Computed values

## α-cristobalite SiO2(101) with 4.9 single silanols per nm², surface O atom (bonded to Si, and to Zr of the adsorbate; 0.2 Å below the adsorbate-free surface's top heavy atom) beside the adsorbed product of the step O-H* + ZrCp(NMe2)3 → O-Zr(C5H5)(NMe2)2* + HNMe2, coverage 0.61 per nm²
r²SCAN on r²SCAN+rVV10 geometries results
remark: the product may have lower forms
net Bader charge of the oxygen atom in the ground state: -1.49 e
Bader charge of O with the core hole (hole charge included): -0.85 e

## gas-phase dissociation SiF3(NHMe)⁺ → SiF2(NHMe) + F⁺
ωB97M-V//ωB97X-D3(BJ) results
remark: not checked against measurements
dissociation energy D_0: 14.84 eV

## anatase TiO2, (101) film at -1% biaxial strain, space group C2/m, the ideal anatase cell's axes
GGA-PBEsol results
remark: the same calculation in r2SCAN+rVV10 missed its lab check; r2SCAN+rVV10 missed a lab check of how strain shifts anatase's soft mode
polar soft-mode frequency ω_SM along a: 211 cm-1
frequency of the b-polarised soft phonon: 247 cm-1
ω_soft (E ∥ c): 334 cm-1
ratio of the soft-mode dielectric strength to the ionic permittivity along a: 0.84
soft-mode share of the b-axis lattice permittivity: 0.74
soft-mode share of the c-axis lattice permittivity: 0.99

## zinc blende gallium phosphide in F4̄3m, oxygen dopant on a phosphorus site (O_P), charge 0, spin 1/2, about C3v symmetry, nucleus: Ga with 4 P at 2.36 Å, 3.87 Å from the atom with the most spin, mean of 3 alike
DD-PBE0 on HSE06 geometries results
remark: the isotropic part lacks core polarization
Fermi contact term for ⁶⁹Ga: 111 MHz
b(⁶⁹Ga) (axial hf term, A∥ = a + 2b): 4.86 MHz